DFT results

We ran r2SCAN+rVV10 on Hg2SbBr [No. 51] and found that its volume is 32 Å^3/atom.
We ran r2SCAN on Sr3LuIrO6 [No. 167] and found that its volume is 14 Å^3/atom.